1. transition state in the aqueous oxidation of the Ge-H bond of Ge(GeH3)(SiH3)2-H (a cluster model of SiGe) by HO2⁻, 3 further explicit waters, etchant at 1 mol/L, one-step oxidation; at this point: Ge-O forms, H-O forms, Ge-H breaks and O-O breaks: B3LYP-D4/C-PCM r(Ge–H_leaving) 1.667 Å, imag. freq. (abs. value) 771 cm⁻¹, forming Ge–O bond distance 2.788 Å, angle between the incoming and leaving groups at the reaction center 17 °